DFT results

- zinc-blende SiGe(110) slab, 9.8 Å thick hydrogen-passivated film: r2SCAN surface energy γ relative to the bulk crystal and gas-phase H₂ 0.231 J m-2
- 3C-SiC [F-43m], (110) surface, 6.1 Å film, hydrogen-capped: MACE-MPA-0 (machine-learned potential) surface energy γ relative to the bulk crystal and gas-phase H₂ -0.402 J m-2